Simulation summary

According to vdW-DF-cx, AlRu (P6₃/mmc) (in the AlCu lattice) has a mean density of states in a window of roughly ±0.2 eV centred on EF of 0.796 states/eV per atom and an average vF of 4.313 10⁵ m/s.
At the PBEsol level, AlBP2 (R3m) (-1.5% biaxial strain in the (11-20) plane, other dimensions held) shows an E_strain of 7.085 meV per atom and an average in-plane stress (tensile positive) of -4.689 GPa.